Formula, Case, Functional, Remark, ΔEB(Al 2p3/2) relative to the substrate line [eV], ΔBE_initial(Al 2p3/2) vs. substrate peak [eV], Screening component of the substrate-referenced aluminum 2p3/2 binding-energy shift [eV]
pristine α-Al2O3(0001), "surface Al atom (bonded to 3 O, and to N of the adsorbate; 0.5 Å above the adsorbate-free surface's top heavy atom) beside reacted Ta(NMe2)5 (split into C8H24N4Ta (on Al and O) and C2H6N (on Al)), coverage 0.73 × 10¹⁴ cm⁻²", r2SCAN ΔSCF on r2SCAN+rVV10 geometries, "its lab check passed, but had no case like this; other products may be lower", -1.38, -1.59, 0.21